Calculated properties

r²SCAN gives Ge₂SeY₃ [Immm, no. 71] a per-atom electron population of the occupied Y(4d) states of 2.0, an Y 4d-band center vs. EF (occupied states) of -2.12 eV, a per-atom electron population of the occupied Ge(4s) states of 1.4, a Ge 4s-band center vs. EF (occupied states) of -7.62 eV, a per-atom electron population of the occupied Ge(4p) states of 3.1 and a Ge 4p-band center vs. EF (occupied states) of -1.19 eV.